Q: What does r²SCAN+SOC give for a neutral Mg vacancy (8-fold site) in Mg4Rh5Zn in P4/mmm (40-atom cell, from the pure elements) (remark: doubtful: it includes the strain energy of another functional's geometry)?
A: The formation energy E_f is 3.4 eV.